1. monoclinic HfO2 in P21/c, Ca on Hf's site next to Zr on Hf's site, charge -1, spin 1/2, about C1 symmetry, nucleus: O with 2 Hf at 2.04 to 2.12 Å, 1 O at 2.13 Å and 1 Ca at 2.36 Å, with the most spin: HSE06 (remark: this charge is never the stable one) principal ¹⁷O hyperfine value (smallest in size) 52.0 MHz, principal ¹⁷O hyperfine value (middle in size) 53.9 MHz, principal ¹⁷O hyperfine value (largest in size) -242 MHz, core-polarization part of the isotropic ¹⁷O hyperfine coupling 84.4 MHz